Relaxed structures from a DFT study of interstitial H in amorphous Ga2O3

They can include metastable forms and reference structures, such as a clean host or a free molecule. Learned potentials proposed many of the starting structures, and made any amorphous part.

A periodic cell (Ga72HO108, charge -1), relaxed in HSE06:
181
Lattice="12.8758 0 0 0 12.8758 0 0 0 12.8758" pbc="T T T"
O 1.66 0.833 0.034
O 0.012 3.154 0.009
O 12.737 6.212 0.009
O 2.949 3.475 0.073
Ga 1.099 7.653 0.116
O 2.564 8.908 0.225
Ga 11.143 9.507 0.211
O 1.234 11.117 0.341
O 7.915 6.255 0.366
Ga 11.316 2.251 0.712
Ga 1.5 2.487 0.791
O 2.566 6.487 0.835
Ga 4.731 3.135 0.87
Ga 3.853 7.821 0.852
O 8.29 12.061 0.945
O 12.02 0.499 1.02
O 12.734 8.844 0.981
O 4.616 1.247 1.109
O 10.725 4.349 1.147
Ga 6.951 10.768 1.131
O 6.345 4.096 1.28
Ga 6.733 7.398 1.279
O 9.515 2.064 1.444
O 7.593 9.046 1.419
Ga 12.184 5.404 1.501
O 10.424 9.368 1.927
Ga 1.232 10.403 2.046
Ga 8.839 0.495 2.126
Ga 2.619 5.17 2.139
O 5.561 11.389 2.143
O 4.804 8.557 2.24
O 3.813 3.735 2.409
O 0.789 4.794 2.441
Ga 5.464 0.328 2.503
O 1.526 2.279 2.642
O 11.713 2.399 2.626
O 11.409 6.703 2.58
O 7.144 1.093 2.739
Ga 11.947 8.453 2.708
O 2.766 11.02 2.725
Ga 7.018 4.724 2.847
O 6.302 6.434 2.813
Ga 11.967 0.185 2.852
Ga 8.867 9.242 2.859
Ga 10.002 3.215 3.017
O 8.841 4.736 3.083
O 0.948 8.772 3.128
Ga 4.291 10.241 3.145
O 12.81 11.35 3.122
O 10.157 12.76 3.278
Ga 0.125 3.347 3.541
O 3.256 6.274 3.48
Ga 3.144 2.334 3.62
O 8.03 10.655 3.601
Ga 10.114 5.997 3.734
O 8.876 7.534 3.656
O 4.367 0.907 3.858
Ga 4.881 7.274 3.855
O 11.197 4.391 4.108
O 6.465 3.626 4.239
Ga 7.365 1.983 4.428
O 9.209 2.123 4.388
O 11.362 9.136 4.405
O 3.769 8.802 4.516
O 12.223 0.87 4.598
Ga 1.98 8.429 4.597
O 6.188 8.338 4.762
Ga 12.591 10.476 4.781
O 4.692 11.166 4.83
O 3.172 3.585 4.986
Ga 10.352 0.675 5.065
O 2.188 1.254 5.058
Ga 7.698 7.408 5.11
O 6.888 0.33 5.238
Ga 3.127 5.456 5.211
Ga 7.75 11.459 5.188
O 0.483 3.822 5.298
Ga 3.594 12.706 5.3
O 4.951 5.953 5.413
O 10.807 6.486 5.431
O 1.899 6.93 5.61
O 1.088 9.607 5.706
Ga 10.543 8.259 5.825
Ga 5.19 9.617 5.771
Ga 0.606 0.216 5.897
Ga 6.18 4.555 5.936
Ga 11.918 4.946 5.894
O 7.737 5.686 5.879
O 9.294 12.138 5.944
O 12.059 11.685 6.049
Ga 1.833 2.784 6.139
O 2.112 11.929 6.123
O 8.74 8.493 6.179
O 6.812 10.449 6.46
O 6.764 2.76 6.603
H 2.564 4.95 6.655
Ga 6.239 0.914 6.853
O 10.368 1.387 6.861
O 4.504 0.407 6.996
O 0.562 1.601 7.108
O 11.228 9.182 7.238
O 12.861 5.984 7.303
O 4.568 8.703 7.262
Ga 1.846 10.406 7.271
O 11.041 4.22 7.423
Ga 1.463 7.09 7.412
Ga 9.296 0.07 7.629
Ga 7.522 9.149 7.622
Ga 8.244 6.065 7.705
O 5.196 5.017 7.751
Ga 4.949 6.954 7.83
O 6.884 7.367 7.761
Ga 11.642 10.936 7.776
O 2.513 3.037 7.868
O 7.632 0.716 8.036
Ga 11.002 2.529 8.135
Ga 3.285 4.665 8.238
O 3.008 6.489 8.237
O 9.878 6.655 8.234
O 1.337 8.749 8.241
O 0.516 11.372 8.175
Ga 7.755 2.703 8.326
O 3.451 10.804 8.275
O 7.674 4.569 8.571
Ga 11.531 5.691 8.604
Ga 3.858 12.584 8.614
O 10.443 12.037 8.699
Ga 1.252 2.008 8.847
Ga 10.512 8.485 8.832
O 8.876 9.259 8.875
Ga 4.581 9.426 9.07
O 2.242 0.408 9.237
O 9.382 2.381 9.197
O 6.423 9.963 9.165
O 12.303 2.283 9.368
O 6.188 2.619 9.373
Ga 5.889 4.45 9.479
O 11.85 7.426 9.492
O 4.91 7.593 9.632
O 11.623 10.004 9.666
Ga 1.011 12.031 9.786
O 4.002 4.351 9.938
Ga 0.394 9.027 9.85
O 5.235 12.634 9.871
O 12.21 5.014 10.248
Ga 7.833 9.747 10.35
O 1.518 2.999 10.46
O 1.497 10.448 10.556
Ga 10.803 11.661 10.64
Ga 5.762 1.578 10.835
O 12.574 12.694 10.826
Ga 12.587 3.318 10.95
O 6.443 5.495 10.916
O 4.178 9.827 10.853
Ga 9.152 1.967 11.029
O 9.038 10.882 11.031
Ga 3.206 3.222 11.126
Ga 5.939 7.251 11.054
O 3.917 1.49 11.191
O 0.627 7.859 11.235
O 7.591 8.121 11.198
Ga 5.175 11.322 11.163
Ga 11.893 6.679 11.254
O 9.879 0.33 11.45
O 7.417 0.972 11.369
O 10.065 5.88 11.4
O 10.798 2.819 11.731
O 8.395 3.544 11.89
O 5.534 3.181 12.013
O 10.496 8.217 12.002
Ga 2.597 10.382 12.019
Ga 8.297 12.306 11.952
Ga 8.972 7.21 12.054
O 6.692 10.991 12.12
Ga 6.896 4.439 12.405
Ga 9.938 4.373 12.366
O 11.399 11.11 12.384
O 3.859 11.72 12.429
Ga 0.005 12.341 12.643
Ga 3.415 0.552 12.711
O 5.381 7.365 12.825
